According to DFT (r2SCAN), trigonal HgPb3Se2Te2 [P3m1] has a formation energy of -0.34 eV per atom.
At the hybrid DFT (HSE06) level, Na3TaS2Se2 [Fmm2] shows a calculated smallest direct gap of 2.726 eV.